First-principles data

hybrid DFT (HSE06) predicts that SnCu2BeTe4 (I-4) has a calculated minimum vertical band gap of 0.966 eV.
DFT-PBEsol gives BiLi4Cs2Sb (Pmm2) a calculated minimum vertical band gap of 0.629 eV.